Computed values

Compound & Space group & System & Method & Remark & Result \\
\hline
Ca2LaInO & #123 & - & HSE06 & - & calculated band-gap energy 0.00 eV \\
Pt2Al3 & #139 & - & HSE06 & - & calculated band-gap energy 0.00 eV \\
MgY3GaSi & #139 & - & HSE06 & - & calculated band-gap energy 0.00 eV \\
BaSrBiSbO6 & #146 & - & LC-ωPBE & - & calculated band-gap energy 8.17 eV \\
ordered Cs0.75Rb0.25Br & #65 & - & PET-OMAD-S+D3(BJ) (machine-learned potential) & - & lowest ω_opt(Γ) (< 0 if imaginary) 19.83 cm⁻¹ \\
Fr2Tl2I3Br & #6 & - & PBEsol & - & shear modulus (VRH average) 5.46 GPa; Young's modulus (Voigt–Reuss–Hill average) 14.50 GPa; highest phonon frequency at q = 0 for the cell used in the calculation 73.34 cm⁻¹; FrTlBr2–FrTlI2 mixing energy (R-3m endmembers as reference) 4.552 meV/atom; Poisson's ratio (Voigt–Reuss–Hill average) 0.329; longitudinal sound speed in the polycrystalline material 1.920 km/s \\
ScAg4Al & #216 & - & r2SCAN & without LO-TO splitting & highest optical phonon frequency at Γ 284 cm⁻¹ \\
Ca2MgCdO4 & #65 & - & LDA & doubtful: it includes the strain energy of another functional's geometry & ΔEf -2.74 eV per atom \\
Ta4V3 & #191 & - & LDA & - & mean atomic volume 15.5 Å³ per atom \\
NaAgF2 & #11 & uniaxial strain ∥ [100]: -1% & G0W0+BSE & - & lowest direct exciton binding energy 1.301 eV; excitation energy of the lowest-lying bright excitonic state 3.158 eV; refractive index at λ = 589 nm from the Bethe–Salpeter equation 1.673 \\
HfMoB4 & P6/mmm & - & r2SCAN & - & D(E) averaged from about 0.2 eV below to about 0.2 eV above EF 0.356 states/eV per atom; shear modulus (VRH average) 212.0 GPa; Young's modulus (Voigt–Reuss–Hill average) 510.4 GPa; stiffness matrix element C11 600.6 GPa; stiffness matrix element C12 133.2 GPa; stiffness matrix element C13 162.7 GPa \\
Sn2In2STe4 & #164 & - & rVV10 & - & mean atomic volume 31.4 Å³ per atom \\